DFT results

We ran r²SCAN ΔSCF on r²SCAN+rVV10 geometries on a surface Ge atom (bonded to H and 3 Ge; 0.4 Å below the adsorbate-free surface's top heavy atom) beside the adsorbed product of the step MeOH → OMe* + H* (MeOH dissociates at a bond to H) on p(2×2) asymmetric-dimer reconstruction of clean Ge(100) (surface concentration Γ = 0.78 nm⁻²) (remark: a 3p hole stands in for the 3d one; the product may have lower forms) and found that its Ge 3d5/2 BE (vs. E_vac of the adsorbate-free surface, one-point calibration to experiment) is 33.84 eV, its E_B(Ge 3d5/2) − E_B(substrate Ge 3d5/2) is 0.04 eV, its initial-state component of the Ge 3d5/2 binding energy shift with respect to the substrate line is -0.17 eV and its final-state term of ΔE_B(Ge 3d5/2) relative to the substrate peak is 0.21 eV.